Crystal  Space group  System  Functional  Remark  Result
Mg1 O3 V1  Cmcm  Al atom occupying a Mg lattice site, 1/6 substitution  HSE06  doubtful  calculated largest energy gap near the Fermi level 1.765 eV
C4 Si2 Ta1 Ti5  P-3m1  W atom occupying a Ti lattice site (site 1 of 3), 1/20 substitution  r²SCAN  -  energy of substitution 1.39 eV
Al3 Ga1 Hf2  R-3m  Mn atom occupying a Hf lattice site, 1/8 substitution  HSE06  -  energy of substitution 1.53 eV
Ir8 W1(001) slab  I4/mmm  slab thickness = 7.7 Å  PBEsol  -  γ_surf 3.56 J/m2
F2 K2 O5 P2  C2/c  Cs atom occupying a K lattice site, 1/8 substitution  SCAN+rVV10  doubtful: it includes the strain energy of another functional's geometry  energy of substitution 0.25 eV
PtSe2 (platinum(IV) selenide)  Pa-3  -  r²SCAN  -  formation energy from the elements -0.21 eV/atom
Cu1 In1 La1  P31m  Sn atom occupying an In lattice site, 1/9 substitution  PBEsol  -  average DOS within approximately ±0.4 eV of the Fermi level 0.638 states/eV per atom
Cr1 O4 Sc1 Zn1  Imma  F atom occupying an O lattice site (next to 2 Cr, 1 Sc and 1 Zn), 1/16 substitution  HSE06  -  calculated largest energy gap near the Fermi level 1.318 eV; calculated highest occupied to lowest unoccupied eigenvalue gap 0.625 eV; net spin magnetization integrated over the cell 1 μB; highest spin moment of any atom 3.135 μB
C8 Hf5 Ti3  P1  neutral C vacancy (site 7 of 8), 48-atom supercell  HSE06  -  average DOS within approximately ±0.4 eV of the Fermi level 0.128 states/eV per atom
B1 Mg1 Pd1 Rh2  P4/mmm  -  rev-vdW-DF2  -  average DOS within approximately ±0.4 eV of the Fermi level 0.770 states/eV per atom
Mo8 V3  C2/m  Cr atom occupying a vanadium lattice site (site 2 of 2), 1/9 substitution  HSE06  -  average DOS within approximately ±0.4 eV of the Fermi level 0.433 states/eV per atom
zircon-type yttrium vanadate  -  Ca atom occupying a vanadium lattice site, 1/6 substitution  r²SCAN  -  net spin magnetization integrated over the cell 3 μB; highest spin moment of any atom 0.660 μB
Sb3 Y4  I-43d  -  PBEsol  -  average DOS within approximately ±0.4 eV of the Fermi level 0.869 states/eV per atom
Ta2 Ti1  I4/mmm  -  r²SCAN  -  unit-cell parameter a 3.323 Å; unit-cell parameter c 9.634 Å
Ag1 Ru1 Sc1 Y1  P4mm  -  PBEsol  -  frequency of the lowest Γ-point optical mode (negative values denote imaginary frequencies) 96.06 1/cm
K2 Na1 O4 Sb1(100) slab  I-4  slab thickness = 12.2 Å  PBEsol  -  γ_surf 0.29 J/m2